Simulation summary

1. S on the Si site at the tetragonal MoSi2(110)/N-terminated wurtzite AlN(000-1) coincidence interface, on the most loosely packed Si site, 0.71 nm²/solute, 4:9 matched surface cells, rotated 0.1°, AlN strained by -2.8%/-3.1%: r2SCAN meta-GGA (remark: not checked against measurements; an idealized interface, with no sites tried inside the AlN) impurity segregation energy with respect to a substitutional lattice site in bulk MoSi2 (negative if bound) -1.27 eV
2. MoSi2 (C11b), (114)[1-10] symmetric tilt GB, As on Si site, one segregated atom for every 0.81 nm² of boundary: DFT (PBEsol) (remark: not checked against measurements) E_seg at the most stable segregation site, relative to a substitutional site in bulk MoSi2 (negative if bound) -0.47 eV
3. P substituting for Mo at the coincidence interface of tetragonal MoSi2(110) with O-terminated α-quartz SiO2(0001), one solute atom per 1.59 nm², matched at 9:7 surface cells, rotated by 19°, SiO2 strained by 4.4% and 4%: r2SCAN meta-GGA (remark: not checked against measurements; an idealized interface, with no sites tried inside the SiO2; the partner has distorted) E_seg at the most stable segregation site, relative to a substitutional site in bulk MoSi2 (negative if bound) -6.69 eV
4. Si substituting for Mo at the coincidence interface of tetragonal MoSi2(110) with Si-terminated 3C-SiC(111), antisite substitution for Mo at a distance of 1.3 Å from the interface plane, one antisite per 0.71 nm², 4:9 surface-cell coincidence, 0.1° rotation, strain on SiC -2% and -2.3%: r2SCAN meta-GGA (remark: not checked against measurements; an idealized interface, with no sites tried inside the SiC) impurity segregation energy with respect to a substitutional lattice site in bulk MoSi2 (negative if bound) -2.69 eV
5. Cl_Si at the coincidence interface of tetragonal MoSi2(110) with TiN(001), on the most loosely packed Si site, 1.06 nm²/solute, 6:12 matched surface cells, rotated 1.7°, TiN strained by 2.7%/-3.8%: r2SCAN meta-GGA (remark: not checked against measurements; an idealized interface, with no sites tried inside the TiN) impurity segregation energy with respect to a substitutional lattice site in bulk MoSi2 (negative if bound) -2.62 eV